Simulation summary

tetragonal Ni5GaSi [P4/mmm] | DFT (PBEsol) | density of states N(E) averaged over approximately EF ± 0.2 eV: 0.944 states/eV per atom